According to HSE06 on r2SCAN geometries, an In atom (bonded to 5 O at 2.02 to 2.23 Å) in amorphous In-Zn-O with In:Zn = 1:1 (pristine structure from quench run 6) (remark: such values missed their lab check, which had only other elements; a learned potential made the glass) has a quadrupole coupling C_Q of ¹¹⁵In of -347 MHz.
At the r2SCAN molecular dynamics level, one impact of a neutral 75 eV Ar atom on (100)-oriented silicon with 13.5 × 10¹⁴ fluorine atoms/cm² added to its bare p(2×2) asymmetric-dimer surface (normally incident, offset 0.1 Å from the centre of the widest interatomic gap at the top, straight-line path 1.44 Å from the F 0.5 Å below the top and 0.89 Å from the Si 3.5 Å below the top, T$_s$ = 0 K, depth positive into the host from its highest atom, negative above) (remark: the slab is thin for this impact; one trajectory, not a mean) shows a depth of the projectile (at 21.5 fs) of 0.86 Å, a depth of the projectile (at 25.1 fs) of 1.50 Å, a depth of the projectile (at 32 fs) of 2.52 Å, a depth of the projectile (at 49.4 fs) of 3.24 Å, a depth of the projectile (at 166.3 fs) of 4.04 Å and a depth of the projectile (at 343.3 fs) of 3.95 Å.
At the LAK on r2SCAN geometries level, an In atom (bonded to 5 O; 3.98 Å from the defect) at an O vacancy holding one H (charge -1; as H on metal; the missing O was bonded to 1 In, 2 Ga and 1 Zn; nearest metals Ga at 1.6 Å, Ga at 1.6 Å, Zn at 2.1 Å, In at 2.1 Å and In at 3.7 Å) in amorphous In-Ga-Zn oxide (In:Ga:Zn = 2:1:1) (remark: such values missed their lab check, which had only other elements; a learned potential made the glass; it may ionize in a larger cell; metals trap two of the electrons, and in HSE06 such forms are almost never as stable as charge +1) shows a quadrupole coupling C_Q of ¹¹⁵In of 220 MHz.
At the hybrid DFT (HSE06) level, the As–vacancy complex ($\mathrm{As_{Si}}$–$\mathrm{Va_{Si}}$) in 4H-SiC in P6$_3$mc (most favourable atomic arrangement for each defect charge) (remark: its two charges lie on unlike sites or axes; not checked against measurements) shows a transition level above valence band (-2/-3) of 2.82 eV, a pressure coefficient of the transition level's height above the valence band (-2/-3) of 8 meV/GPa and a pressure coefficient of the transition level's depth below the conduction band (-2/-3) of -6 meV/GPa.
According to B3LYP-D4/C-PCM, the aqueous cleavage of the Ge-O bond of Ge(OGeH3)2(OH)-OGeH3 (a cluster model of GeO2) by OH⁻ (3 further explicit waters, etchant at 1 mol/L, associative path) (remark: this method missed its lab check) has a Gibbs energy rise at 25 °C (between the two points that set ωB97M-V's barrier) of 53.5 kJ/mol.
At the HSE06 ΔSCF on r2SCAN geometries level, the F–In complex ($\mathrm{F_{O}}$–$\mathrm{In_{Ga}}$) in beta-Ga$_2$O$_3$ in C2/m (charge +1, on the Ga site with 6 O at 1.94 to 2.07 Å and the O site with 3 Ga at 1.84 to 1.94 Å, atom: Ga with 3 O at 1.80 to 1.81 Å and 1 F at 1.93 Å, 1.9 Å from the defect) (remark: such values missed their lab check, which had only other elements) shows a core-level Ga 2p binding-energy shift (relative to the same site in the perfect crystal) of 1.08 eV and a core-level Ga 2p binding-energy shift (relative to the mean over Ga's sites in the perfect crystal) of 1.13 eV.
According to hybrid DFT (HSE06), oxygen vacancy in amorphous In–Sn–Zn–O (In:Sn:Zn = 4:1:1) (O site with 2 In + 1 Sn neighbours, averaged over 3 sites) (remark: a learned potential made the glass; not checked against measurements) has a lowest single-hop barrier (charge +2, the vacancy moves) of 0.79 eV.
At the PBEsol on rescaled r2SCAN geometries level, cleavage through a sheet of Ta on Ru sites in the (0001) plane of Ru in P6$_3$/mmc (1 Ta per primitive in-plane unit cell (planar density 15.79 × 10¹⁴ cm⁻²), electrically neutral cell, fracture plane between layers originally 2.13 Å apart) (remark: not checked against measurements; may be of another magnetic state) shows a change in the rigid work of separation per Ta atom (from the pure crystal's) of -0.06 eV, a peak traction (in rigid separation, estimated at r2SCAN's peak opening) of 40.0 GPa and a relative change in the peak traction (from the pure crystal's, estimated at r2SCAN's peak opening) of -2.8 %.
According to binary-encounter-Bethe (BEB) theory on G0W0 levels//ωB97X-D3(BJ), gaseous WO(OH) (name: hydroxooxotungsten) (remark: not checked against measurements) has a peak total electron-impact ionization cross section of 9.18 Å² and an electron energy at the peak of the ionization cross section of 79 eV.
At the r2SCAN+rVV10 level, baddeleyite-type (P21/c) HfO$_2$ with Sr substituting 3.12% of the cations, dopant-compensating vacancies on 1.56% of the O sites and additional uncompensated vacancies on 1.56% of the O sites (cell and ions relaxed to zero stress, single Hf$_{31}$SrO$_{62}$ SQS cell) (remark: not checked against measurements) shows a shortest edge of the pseudocubic cell of 5.092 Å, a middle edge of the pseudocubic cell of 5.196 Å and a longest edge of the pseudocubic cell of 5.258 Å.
At the HSE06 on r2SCAN geometries level, an In atom (bonded to 4 O and 1 H; to 5 O without the defect; 1.90 Å from the defect) at interstitial H (charge -1; as H on metal; nearest metals Ga at 1.6 Å, In at 1.9 Å, Ga at 2.9 Å, In at 3.3 Å and Ga at 3.4 Å) in amorphous oxide with a metal composition of In:Ga:Zn = 2:3:1 (remark: such values missed their lab check, which had only other elements; a learned potential made the glass; usually not the lowest form at this charge; includes a lasting rearrangement of the glass) shows a quadrupole coupling C_Q of ¹¹⁵In of 346 MHz.
According to r2SCAN-D4//ωB97X-D3(BJ), the gas-phase protolysis Ni(EtCp)2 + N2H4 → Ni(NH2NH)(EtCp) + EtCpH (EtCpH: 1-ethylcyclopentadiene) (remark: the same calculation in ωB97M-V missed its lab check on activation energies; the saddle lies below the separated products) has an activation enthalpy at 298 K (from separated reactants, singlet path) of 79.8 kJ/mol.
At the HSE06-D3(BJ)//r2SCAN+rVV10 level, the reaction ZnEt2 → ZnEt* + Et* (dissociative adsorption) on bare monoclinic WO3(001) (1.08 nm² cell) (remark: not checked against measurements; charge probably enters the slab's conduction band, so it's sensitive to the k-mesh and method; its electronic state is in doubt) shows a reaction energy (from the separated reactants to the product, at the best site found) of -1.57 eV.
According to harmonic transition-state theory on rev-vdW-DF2, CHCCHCC* → CHCC* + CHC* on the Al/Ir-terminated IrAl(110) surface with 15.6 preadsorbed Al atoms/nm² (lateral cell area: 1.02 nm²) (remark: this method missed its lab check on clean surfaces' barriers; the surface itself rearranges; the barrier may be too high, as the path starts above the reactants' lowest state; the products may have a lower form, or attract) has a log10 of the backward rate constant in s⁻¹ (300 °C, per site at unit coverages) of 7.4.
At the ωB97M-V//ωB97X-D3(BJ) level, the gas-phase abstraction Sc(Me-amd)3 + H → Sc(CH3NC(CH2)NCH3)(Me-amd)2 + H2 (Me-amd: N,N'-dimethylacetamidinate) (remark: this method missed its lab check on transition metals' reaction enthalpies) shows a reaction enthalpy at 298 K of -25.8 kJ/mol, a Gibbs energy of reaction at 100 °C and 1 bar of -39.1 kJ/mol, a Gibbs energy of reaction at 200 °C and 1 bar of -43.1 kJ/mol, a Gibbs energy of reaction at 300 °C and 1 bar of -47.4 kJ/mol and a Gibbs energy of reaction at 400 °C and 1 bar of -51.8 kJ/mol.
According to r2SCAN+rVV10, the band of the bend of OH bonded to two La (the highest in wavenumber of 3 such; one mode per cell) at the reacting site before the step O-H* + MoO2Cl2 → O-MoO2Cl* + HCl on hydroxylated hexagonal La$_2$O$_3$(0001) surface with 10.0 OH/nm² (A$_{cell}$ = 1.2 nm²) (remark: such values missed their lab check in r2SCAN+rVV10; one of several forms of this termination) has a harmonic wavenumber of 750 cm-1 and a harmonic wavenumber with D in place of H of 542 cm-1.
According to DFT (PBEsol), migration of the K interstitial in zinc-blende GaAs (path: the lowest for long-range travel, charge +1) has a migration barrier of 1.03 eV.
According to ωB97X-D3(BJ), an intermediate of the gas-phase ligand exchange Rh(hfac)(CO)2 + BH3 → RhH(CO)2 + BH2OC(CF3)(CHC(CF3)(O)) (singlet, with both the old and the new bonds; hfac: hexafluoroacetylacetonate) has an entropy at 298 K and 1 bar relative to the separated reactants of -131.8 J/(mol K), a Rh-B distance (additional bond between the two reactants) of 2.36 Å, a Rh-B Mayer bond order (additional bond between the two reactants) of 0.21 and a total Hirshfeld charge on the first reactant's atoms of 0.22 e.
According to HSE06 ΔSCF on r2SCAN+rVV10 geometries, a surface N atom (bonded to 2 Si, and to Hf of the adsorbate; 0.2 Å below the adsorbate-free surface's top heavy atom; one of 3 alike) beside intact adsorbed HfCp(NMe2)3 on pristine β-Si$_3$N$_4$(0001) (surface coverage 0.67 nm⁻²) (remark: its lab check passed, but had no case like this; the surface is metastable, as it has a lower form; partly dissociated, with a bond stretched by over 18%; at best metastable, as a reacted form is lower) has a core-level N 1s binding energy (from the vacuum level of the adsorbate-free surface, calibrated to one measured line) of 401.99 eV and a core-level N 1s binding-energy shift (relative to the substrate's own line) of -0.67 eV.
At the r2SCAN on r2SCAN+rVV10 geometries level, the reaction Si-CH3 + CH3OH → Si-OCH3 + CH4 of one molecule with one Si-CH3 bond in carbon-doped oxide (SiCOH) with one CH3 per Si (amorphous Si$_{22}$C$_{22}$O$_{33}$H$_{66}$ model) (attack on Si bonded to 3 O and 1 C, cleaving one typical 1.84 Å bond to C that carries 3 H and 1 Si, at 110°, 111° and 113° to that bond) (remark: not checked against measurements; the glass is a bond-switching model) shows an energy of the molecule beside the bond before it reacts (relative to the free gas and the empty glass) of 0.08 eV.
At the HSE06 on r2SCAN geometries level, an O atom (bonded to 3 In; 2.88 Å from the defect) at interstitial H (charge +1; as a hydroxyl; nearest metals In at 2.5 Å, Zn at 2.5 Å, In at 2.6 Å, In at 2.8 Å and In at 3.0 Å) in amorphous oxide with a metal composition of In:Ga:Zn = 4:1:1 (remark: such values missed their lab check; a learned potential made the glass) shows a quadrupole coupling C_Q of ¹⁷O of 5.92 MHz.
According to BEEF-vdW + harmonic transition-state theory on rescaled rev-vdW-DF2 geometries and vibrations, outward diffusion of H at the W(100) surface (1.2 H atoms/nm², from its most stable site up to 2.15 Å deep to that on the surface, no tunneling) (remark: the same calculation in rev-vdW-DF2 missed its lab check; almost no barrier, so only a formal rate) has a log10 of the rate constant in s⁻¹ (200 °C) of 13.0, a log10 of the rate constant in s⁻¹ (300 °C) of 13.1 and a log10 of the rate constant in s⁻¹ (400 °C) of 13.1.
According to RPBE//rev-vdW-DF2, the reaction 40/13 ZrAl3(s) + Zr(N(CH3)2)4(g) → 17/13 Al4C3(s) + 4 AlN(s) + 53/13 ZrC(s) + 12 H2(g) (remark: this method missed its lab check, putting depositions too far uphill) has an electronic reaction energy of -5.48 eV, a reaction free energy with each gas at 1 bar (200 °C) of -13.32 eV, a reaction free energy with each gas at 1 bar (300 °C) of -14.39 eV and a reaction free energy with each gas at 1 bar (400 °C) of -15.49 eV.
At the r2SCAN on HSE06 geometries level, Hf on Mg's site in MgO in Fm-3m (charge 0, spin 1, about C2h symmetry, nucleus: Mg with 6 O at 2.10 to 2.18 Å, 2.95 Å from the atom with the most spin, mean of 2 alike) shows a quadrupole coupling eQVzz/h of ²⁵Mg of -2.68 MHz and a net spin on the atom (in its Voronoi cell) of 0.041 electrons.
At the r2SCAN+rVV10 level, the reaction O-H* + B(OEt)3 → O-B(OEt)2* + EtOH (first ligand exchange) on (0001) surface of α-Al$_2$O$_3$, hydroxylated with 15.3 bridging OH per nm² (lateral cell size 1.37 nm²) shows a H-O distance at the transition state (a bond that the reaction forms) of 1.79 Å, a B-O distance at the transition state (a bond that the reaction forms) of 1.52 Å, a O-H distance at the transition state (a bond that the reaction breaks) of 0.98 Å, a B-O distance at the transition state (a bond that the reaction breaks) of 1.48 Å and a lower bound on the transition state's imaginary frequency of 754 cm-1.
According to HSE06 ΔSCF on r2SCAN geometries, the metal atom (of those within 4 Å) whose 1s level changes most at interstitial H (charge +1) in amorphous oxide with a metal composition of In:Ga:Zn = 1:1:4 (remark: not checked against measurements; a learned potential made the glass; most sites include a lasting rearrangement of the glass) has a scatter (1σ) of the core-level In 3d binding-energy shift (over 5 sites where that is In) of 0.31 eV.
At the DFT (PBEsol) level, Pca2₁ HfO$_2$ with 6.25% Sr on cation sites, compensated by vacancies on 3.12% of O sites (Hf$_{30}$Sr$_2$O$_{62}$ SQS (one configuration), (111) film strained biaxially by +2%, collective polarization reversal with role reversal of polar and spacer layers) (remark: not checked against measurements; the polar phase is strongly distorted) shows a switching barrier of 48.1 meV per formula unit, an energy of the reversed state relative to the start, with the dopants left in place of 34.0 meV per formula unit and a spontaneous polarization (half the charge switched along c) of 32.1 μC/cm².
According to DFT (r2SCAN), a free-standing 1.14 nm thick (100) film of Rh in Fm$\bar{3}$m (thickness: 6 atomic layers, adsorbate: Cl (ordered, top side only), coverage: 6.9 atoms/nm²) (remark: this method missed its lab check on elements' work functions; magnetic here, unlike the bulk, perhaps spuriously) has a work function (mean of the top and bottom faces) of 5.03 eV.
According to rev-vdW-DF2, solid Co(phen)(acac)2 (molecular crystal, space group Pbcn, 4 formula units per primitive cell) has a mean Co-O bond length of 2.037 Å, a mean Co-N bond length of 2.113 Å, a shortest intermolecular O-H contact of 2.42 Å, a shortest intermolecular H-H contact of 2.15 Å, a shortest intermolecular O-C contact of 3.06 Å and a shortest intermolecular Co-C contact of 4.19 Å.
At the binary-encounter-Bethe (BEB) theory on G0W0 levels//ωB97X-D3(BJ) level, gaseous IF7 (name: iodine heptafluoride) (remark: not checked against measurements) shows an electron energy at the peak of the ionization cross section of 118 eV.
At the hybrid DFT (HSE06) level, the C–Hf complex ($\mathrm{C_{Si}}$–$\mathrm{Hf_{Si}}$) in low quartz (SiO$_2$) (charge +1, spin 1/2, about C1 symmetry, nucleus: O with 1 Si at 1.68 Å, with the most spin) shows a net p spin on the atom (in its PAW sphere) of 0.713 electrons.
At the DD-PBE0 on HSE06 geometries level, the In–vacancy complex ($\mathrm{In_{Ga}}$–$\mathrm{Va_{N}}$) in wurtzite GaN (charge +2, spin 1/2, about Cs symmetry, nucleus: N with 3 Ga at 1.92 to 1.95 Å and 1 In at 2.11 Å, 2.11 Å from the atom with the most spin) shows an isotropic ¹⁴N hyperfine coupling a of 4.70 MHz, an axial ¹⁴N hyperfine coupling b (A∥ = a + 2b) of 2.68 MHz, a quadrupole coupling eQVzz/h of ¹⁴N of 0.73 MHz and a net spin on the atom (in its Voronoi cell) of 0.050 electrons.